First-principles data

Formula & Space group & Case & Theory & Remark & Ratio of the ideal strength to the triaxial modulus 3B \\
\hline
GaN (gallium nitride) & #186 & wurtzite, under hydrostatic tensile stress & r2SCAN & not checked against measurements & 0.053 \\
HfO2 & P21/c & baddeleyite structure, axes a < b < c, β = 100°, in hydrostatic tension & r2SCAN & not checked against measurements; the functionals may not fail in the same way & 0.025 \\
Ga2O3 (gallium(III) oxide) & #12 & β-gallia-type structure, axes b < c < a, β = 104°, in hydrostatic tension & r2SCAN & not checked against measurements; in r2SCAN an instability sets in before the peak & 0.034 \\